DFT-r2SCAN gives tetragonal HfZr2Pd4Sb4 (I-42m, no. 121) a Hf 5d electron count per atom (filled states) of 2.9, a Hf 5d-band center vs. VBM (occupied states) of -2.52 eV, a Zr 4d electron count per atom (filled states) of 3.0, a Zr 4d-band center vs. VBM (occupied states) of -2.44 eV, a Pd 4d electron count per atom (filled states) of 9.2 and a Pd 4d-band center vs. VBM (occupied states) of -3.83 eV.

DFT-r2SCAN predicts that the 193Ir Mössbauer spectrum of tetragonal MgZr2Ir2 (P4/mbm, no. 127) has an Ir IS vs. Ir metal of 1.69 mm/s.